DFT results

Ir4Zn2GaGe in P4/mmm / r2SCAN / average Ir Bader charge: -0.75 e / average Zn Bader charge: 0.67 e / average Ga Bader charge: 0.90 e / average Ge Bader charge: 0.75 e
LiCa₂Ge₃ in Pnnm, #58 / r2SCAN / average Li Bader charge: 0.85 e / average Ca Bader charge: 1.38 e / average Ge Bader charge: -1.20 e
layered lithium iron(III) oxide in R3̄m, #166 / r2SCAN+U / average Li Bader charge: 0.90 e / average Fe Bader charge: 1.87 e / average O Bader charge: -1.39 e
La₄Mn₃Sb₈ in I4̄2m, #121 / r2SCAN+rVV10 / average La Bader charge: 1.51 e / average Mn Bader charge: 0.57 e / average Sb Bader charge: -0.97 e